Simulation summary

At the r²SCAN level, Pd3S4 [Fd-3m] shows a bulk modulus B0 of 114 GPa.
According to r²SCAN, In16MnTi47 [Cm] has a mean atomic volume of 18.2 Å^3/atom.
At the r²SCAN level, C3N6Y2 [R-3c] shows a mass per unit volume of 2.77 g/cm^3, a signed distance to the hull of all other phases (positive above) of 7 meV per atom and an atomisation energy per atom of 6.37 eV atom⁻¹.
According to r²SCAN, AsIrSc [Pnma] (remark: with spin-orbit coupling) has a signed distance to the hull of all other phases (positive above) of 47 meV per atom.
According to r²SCAN, Ca2CuIn3 [P3m1] has a mean atomic volume of 25.0 Å^3/atom.
According to the study of adsorption in HSE06+D4 (starting from r2SCAN's structures), the (221) Ni5SiZn2 surface [Cmmm] has a HSE06+D4 adsorption energy of hydrogen of -0.96 eV, a HSE06+D4 adsorption energy of sulfur of -2.26 eV and a ΔE_H* − ΔE_S* at the HSE06-D4 level of 1.30 eV.
According to revTPSS, Ca5Ni3 [I4/mcm] has a computed band gap of 0.00 eV.
According to GGA-PBEsol, C3Ga2V5 [R-3m] has an E_f of -0.60 eV atom⁻¹.